Calculated properties

formula & case & functional & remark & axial ⁹¹Zr hyperfine coupling b (A∥ = a + 2b) [MHz] \\
\hline
m-zirconium(IV) oxide & F-H pair (F$_\text{i}$–H$_\text{i}$), charge -1, spin 1/2, about C1 symmetry, nucleus: Zr with 7 O at 2.06 to 2.23 Å, 3.42 Å from the atom with the most spin & r2SCAN on HSE06 geometries & hardly checked against measurements for such a metal; this charge is never the stable one; the orbital term is left out, and may be large; the isotropic part lacks core polarization; in a test radical the isotropic part was over 25% off the all-electron value & 1.04 \\